We ran HSE06 on r²SCAN+rVV10 geometries on P21/c Hf0.5Zr0.5O2 with 6.25% of the cations replaced by La, charge-balanced by O vacancies at 1.56% site concentration (clamped to the polar phase's (001) plane at -1% biaxial strain, in its own lowest orientation, one quasi-random Hf15Zr15La2O63 cell) (remark: not checked against measurements) and found that its calculated E_g (counting any defect levels) is 5.1 eV.
When the reaction O-[C4H12NSi]* + HfCl4 → O-HfCl3* + [C4H12NSi]Cl at a full inhibitor layer of bis(dimethylamino)dimethylsilane (bound by SiMe2(NMe2)2 + H* → SiC4H12N* + C2H7N; 2.0 per nm²), less one molecule per cell, on β-Si3N4(0001) surface with OH and NH densities of 6.0 and 6.0 nm⁻², respectively (1.50 nm² cell) is calculated with r²SCAN+rVV10 (remark: the slab has a lower form), the partial charge of the reacting O atom at the transition state from Bader analysis is -1.54 e, the partial charge of the reacting Si atom at the transition state from Bader analysis is 2.85 e, the partial charge of the reacting Hf atom at the transition state from Bader analysis is 2.55 e and the partial charge of the reacting Cl atom at the transition state from Bader analysis is -0.64 e.
We ran ωB97M-V//r²SCAN+rVV10 on the reaction Ti(CH3)4* → Ti vacancy + Ti(CH3)4(g) at a top Ti atom (originally bonded to 4 O and 2 F) on fluorinated anatase TiO2(101) (10.3 F nm⁻²) (1.16 nm² cell) (remark: not checked against measurements; a state may be metastable) and found that its ΔE_des of the etch product is 1.96 eV.
When substitutional Sn on the Ga site paired with the Zn vacancy in monoclinic InGaZnO4 (P2/m) (Ga and Zn ordered in rows, charge 0, spin 1/2, about C1 symmetry, nucleus: Ga with 5 O at 1.86 to 2.18 Å, 4.46 Å from the atom with the most spin) is calculated with DD-PBE0 on HSE06 geometries (remark: this charge is never the stable one; the isotropic part lacks core polarization), the isotropic hf interaction constant a of ⁶⁹Ga is -5.91 MHz and the Ga-69 dipolar hyperfine constant A_dip (A∥ = A_iso + 2A_dip) is 0.38 MHz.